crystal	space group	case	functional	formation enthalpy [eV]
Zr5C2N3	R-3m	neutral N vacancy (site 2 of 2), 40-atom cell, from the pure elements	DFT (PBE)	2.9